First-principles data

| formula | symmetry | system | method | remark | result |
|---|---|---|---|---|---|
| α-quartz SiO2 | P3221 | Zn on Si's site, in its lowest form at each charge | DD-r2SCAN | not checked against measurements | min eig(P_ij), elastic dipole tensor, q = -2, E_F − E_VBM = 0 (positive for expansion) 0.3 eV; elastic dipole P_mid (intermediate eigenvalue, positive for outward expansion of the crystal), charge -2, E_F = VBM 0.5 eV; largest elastic dipole eigenvalue at charge -2, Fermi energy at the valence-band maximum (positive if the lattice expands) 7.0 eV |
| amorphous indium-gallium oxide (1:1 In:Ga) | - | O atom (bonded to 2 In and 1 Ga; to 2 In and 2 Ga without the defect; 1.57 Å from the defect) at an O vacancy holding two H (charge +2; as one H on metal and a hydroxyl; the missing O was bonded to 1 In and 2 Ga; nearest metals In at 2.0 Å, Ga at 2.2 Å, Ga at 2.2 Å, Ga at 3.2 Å and In at 3.3 Å) | r2SCAN | not checked against measurements; a learned potential made the glass; the structure isn't a minimum in HSE06; without the cell's charged background, about 0.2 eV higher per unit of positive charge; with the core hole its sign may differ | initial-state chemical shift of the O 1s binding energy from its mean in the defect-free film 0.04 eV; O 1s binding energy shift without final-state effects, relative to the same atom in the absence of the defect -0.04 eV |
| elementary step Mo(NO)* + * → Mo* + NO* on Mo(321) | - | - | harmonic transition-state theory on optB88-vdW//rev-vdW-DF2 | the same calculation in rev-vdW-DF2 missed its lab check on barriers; a ligand is bound by another atom than usual | log10 k_f(200 °C) in s⁻¹ 6.5; log10 k_f(300 °C) in s⁻¹ 7.6; log10 k_f(400 °C) in s⁻¹ 8.4 |
| first transition state in the aqueous cleavage of the Si-O bond of Si(CH3)2(OH)-OSi(OH)3 (a cluster model of a low-k organosilicate) by acid hydrolysis with H3O⁺ | - | 3 further explicit waters, etchant at 1 mol/L, associative path; at this point: Si-O forms and H transfer | B3LYP-D4/C-PCM | - | d(Si–O) for the bond to the leaving group 1.822 Å; imag. freq. (abs. value) 436 cm^-1; length of the forming Si–O bond 2.251 Å; forming bond–leaving group bond angle 170 degrees |
| amorphous SiBCN with 8% H (modelled as Si28B24N54C8H10) | - | one HF molecule, at one cell's bottleneck, centred 2.46 Å from the nearest atom of the undisturbed glass, closest contact H to C 1.97 Å | rev-vdW-DF2 on r2SCAN+rVV10 geometries | not checked against measurements; the glass is a bond-switching model; for the intact gas, which may also react with the glass; the gas reacts beyond the saddle | gas permeation barrier, taken as the maximum insertion energy along the easiest path through the glass with respect to the free gas -0.09 eV; energy barrier for diffusion along the easiest path through the glass (highest point minus lowest-energy site) 0.71 eV |
| hydrogen-free silicon oxycarbide glass with 9 atomic percent carbon (simulated as Si42C10O64) | - | reaction Si-C + H2 → Si-H + H-C of one molecule with one Si-C bond, scission of one typical 1.92 Å bond, first shell of attacked Si: 2 O + 2 C, of departing C: 4 Si, Si–C–Si angles involving this bond 100°, 110° and 113° | rev-vdW-DF2 on r2SCAN+rVV10 geometries | the same calculation in r2SCAN+rVV10 missed its lab check on reaction energies; the glass is a bond-switching model | product-state energy with the free molecule plus empty glass as the zero of energy (negative = more stable) 1.24 eV |
| reaction Nb(CH3O)5(g) + 2 SiH4(g) → NbSi2(s) + 5 CO(g) + 23/2 H2(g) | - | - | r2SCAN+rVV10//rev-vdW-DF2 | this method missed its lab check, putting depositions too far uphill | electronic energy of reaction 10.36 eV; ΔG at 200 °C with each gas at 1 bar 0.32 eV; ΔG at 300 °C with each gas at 1 bar -1.36 eV; ΔG at 400 °C with each gas at 1 bar -3.06 eV |
| amorphous InGaZnO4 | - | O atom (bonded to 3 In, 1 Ga and 1 Zn; to 3 In and 1 Ga without the defect; 3.95 Å from the defect) at interstitial H (charge -1; as H on metal; nearest metals In at 1.9 Å, In at 2.0 Å, Zn at 3.3 Å, Zn at 3.3 Å and Ga at 3.3 Å) | r2SCAN | not checked against measurements; a learned potential made the glass; usually not the lowest form at this charge; without the cell's charged background, about 0.2 eV higher per unit of positive charge; with the core hole its sign may differ | initial-state chemical shift of the O 1s binding energy from its mean in the defect-free film -0.35 eV; O 1s binding energy shift without final-state effects, relative to the same atom in the absence of the defect -0.14 eV |
| Mo(HBr)(NH2)Br2 adsorbed on Mo/N-terminated β-Mo2N(001) | - | - | rev-vdW-DF2 | some starts fell apart, so it may be short-lived | sum of net atomic Bader charges over the adsorbate -0.77 e; ΔΦ_ads at an area of 1.08 nm² per adsorbate -0.34 eV; ω_max of the adsorbate (harmonic) 3412 cm^-1 |
| Lu-substituted m-phase Hf0.5Zr0.5O2 (P21/c) with a Lu cation fraction of 6.25% and a compensating O-vacancy fraction of 1.56% | - | in-plane cell vectors of the polar phase's (001) plane scaled by -2% biaxial strain, own orientation of lowest energy, one special quasi-random Hf15Zr15Lu2O63 cell | r2SCAN+rVV10 | - | Q_Bader(Lu), mean 2.19 e; Q_Bader(Hf), mean 2.71 e; Q_Bader(Zr), mean 2.67 e; Q_Bader(O), mean -1.35 e |
| gold | Fm-3m, #225 | exchange of a solute Ga atom with a neighboring Au vacancy, jump vector (0, 0.5, 0.5) in fractional coordinates, jump length 2.92 Å | r2SCAN + a wind-force scattering model | this method missed its lab check | electron-wind coefficient K = Z*_wind ρ for current along the jump (negative for a push along the electron flow) -211 μΩ·cm |
| C54 TiSi2(001) / 4 atomic planes of bcc W(110) / C54 TiSi2(001) junction | - | in bottom-up order, commensurate supercell of 4:11:4 surface cells, at most 2.2% strain, close-packed directions of adjacent crystals misoriented by 13° then 13°, a shortest and c longest | r2SCAN | an idealized interface | interlayer spacing (between the W and the upper TiSi2) 2.25 Å; shortest W–Si bond length across the W/top TiSi2 interface 2.46 Å; shortest W–Ti bond length across the W/top TiSi2 interface 2.57 Å |
| gaseous InH(OMe) | - | name: hydrido(methoxo)indium | binary-encounter-Bethe (BEB) theory on Hartree-Fock orbitals with an ωB97M-V threshold | not checked against measurements | peak electron-impact TICS 8.94 Å²; electron energy at the peak of the ionisation cross section 80 eV |
| polar orthorhombic (Pca21) ZrO2 with Ce on 3.12% of the cation sites | - | stress-free, one quasi-random Zr31CeO64 cell, uniform polarization reversal with the polar and spacer layers swapping roles | r2SCAN+rVV10 | this method missed its lab check; real films switch at far lower fields | intrinsic coercive field from max. dE/dP along the path, forward switching 9.8 MV/cm; intrinsic E_c from the steepest slope of the path (backward) 9.9 MV/cm |
| monoclinic hafnium oxide | P2_1/c, #14 | copper atom occupying a hafnium lattice site (Cu_Hf), most stable geometry for each charge state | DD-r2SCAN | not checked against measurements | (-2/-3) charge transition level above the VBM 5.05 eV; pressure coefficient of ε(-2/-3) − E_V 40 meV/GPa; pressure coefficient of E_C − ε(-2/-3) -32 meV/GPa |
| Ge | Fd-3m | in tension along [110], other stresses relaxed | r2SCAN | - | Cauchy stress at 30% tensile strain 13.0 GPa |